hybrid DFT (HSE06) predicts that AlMgO<sub>4</sub>Sc (Imma, orthorhombic) has an electronic part of the relative permittivity (ε<sub>el</sub>) of 3.22, a frequency of the softest optical mode at the Brillouin-zone center of 162 cm⁻¹ and a highest Γ-point phonon frequency including LO–TO splitting of 785 cm⁻¹.
r2SCANh predicts that K2Zn6O7 (P42/mnm) has an electronic part of the relative permittivity (ε<sub>el</sub>) of 3.61, a frequency of the softest optical mode at the Brillouin-zone center of -47 cm⁻¹ and a highest Γ-point phonon frequency including LO–TO splitting of 769 cm⁻¹.
hybrid DFT (HSE06) gives Ca<sub>3</sub>I<sub>8</sub>Na<sub>2</sub> (C2/m, monoclinic) an electronic part of the relative permittivity (ε<sub>el</sub>) of 3.10, a frequency of the softest optical mode at the Brillouin-zone center of 30 cm⁻¹ and a highest Γ-point phonon frequency including LO–TO splitting of 217 cm⁻¹.
r2SCAN+U gives La<sub>2</sub>NiO<sub>6</sub>Zn (R-3, rhombohedral) an electronic part of the relative permittivity (ε<sub>el</sub>) of 8.06, a frequency of the softest optical mode at the Brillouin-zone center of 67 cm⁻¹ and a highest Γ-point phonon frequency including LO–TO splitting of 659 cm⁻¹.